Simulation summary

We ran r²SCAN+SOC on NbTa6 [R-3] and found that its electronic DOS in a window of about ±0.2 eV centered on the Fermi energy is 1.325 states/eV per atom. When the (010) surface of MgRhSi2 [Cmcm] (13.4 Å film) is calculated with hybrid DFT (HSE06), the electronic DOS in a window of about ±0.2 eV centered on the Fermi energy is 0.226 states/eV per atom.